Calculated properties

According to AM05, CrB-type CaSi (space group Cmcm) has a DOS within ~0.2 eV of E_F of 0.466 states/eV per atom and an average electron speed at the Fermi level of 3.718 10⁵ m/s.
At the DFT (PBEsol) level, HfMoS3Te (space group #156) shows a DOS within ~0.2 eV of E_F of 0.575 states/eV per atom.
According to vdW-DF-C09, IrAgCuIn (space group Pmmm) (-0.75% biaxial strain in the (001) plane) has a DOS within ~0.2 eV of E_F of 0.268 states/eV per atom, an average electron speed at the Fermi level of 6.927 10⁵ m/s, an elastic strain energy of 1.293 meV atom⁻¹ and an avg. in-plane stress (+ = tension) of -2.007 GPa.
At the r²SCAN+rVV10 level, RuNi3Si4 (space group Pm) shows a DOS within ~0.2 eV of E_F of 0.201 states/eV per atom.
According to DFT (LDA), FeNbS4 (iron niobium sulfide) (space group #10) (at 3 GPa) has a DOS within ~0.2 eV of E_F of 0.623 states/eV per atom, a spin polarization near the Fermi level of -26.96 % and a largest single-site spin moment (m_max) of 0.750 μB.
According to r²SCAN+rVV10, Hf2ZrMoN4 (hafnium zirconium molybdenum nitride) (space group #156) (-2% biaxial strain in the (0001) plane) has a DOS within ~0.2 eV of E_F of 0.374 states/eV per atom.
At the DFT (PBE) level, Ta2Nb2AsP3 (space group #5) (remark: doubtful) shows a DOS within ~0.2 eV of E_F of 0.105 states/eV per atom.
At the DFT (LDA) level, Al2TeS (space group #69) (at 3 GPa) shows a DOS within ~0.2 eV of E_F of 0.115 states/eV per atom.